- trigonal Pt1 Sb1 Se1(11-20) surface (space group P3m1), 15.5 Å film: BEEF-vdW WF 5.12 eV